With r2SCAN+rVV10, we obtain for the reaction InCp → In* + C5H5* (InCp = (cyclopentadienyl)indium) on clean TiN (100) facet (slab cell with a surface area of 1.16 nm²) an In-C interatomic distance at the TS geometry (min. of 5 bonds broken in the reaction) of 2.61 Å, a longest indium–carbon distance in the transition state among the 5 such bonds broken in the reaction of 3.73 Å, a lower bound on the imaginary frequency of the transition state of 38 cm⁻¹ and a zero-point energy correction to the transition-state energy relative to the separated reactants of -0.02 eV.